First-principles data

compound, space group, method, result
BiSbO4, "Cmcm, orthorhombic", r²SCAN, ΔHf -1.43 eV atom⁻¹
Na2MnZr2S6, "C2/m, monoclinic", r²SCAN, average spin moment per Mn atom including induced moments 5 μ_B